First-principles data

With r²SCAN, we obtain for Ca3 Hf4 O12 Sr1 in No. 6 a shear modulus μ of 99 GPa and a Young's modulus E of 249 GPa. With r²SCAN, we obtain for a (211)-oriented B2 Fe1 Ir5 Sc2 surface in No. 127 an E$_{surf}$ of 2.5 J m-2.